When orthorhombic Tl4O4ClFI2 in Fmm2, orthorhombic is calculated with HSE06+D3(BJ), the energy of mixing from Tl2O2ClI and Tl2O2FI in the Pmm2 structure is 7.258 meV/atom.